Within LDA, InGa₃Al₂N₆ [No. 156] is found to have a hole mass (harmonic mean over directions) of 0.630 m_e.
Within MACE-MPA-0 (machine-learned potential), ZrTaNb₄N₆ [No. 156] is found to have a volume of 11.1 Å³ per atom.